Br₄Li₂Mg (Cmmm) by rSCAN → theoretical smallest valence-to-conduction band gap at the same k-point 5.399 eV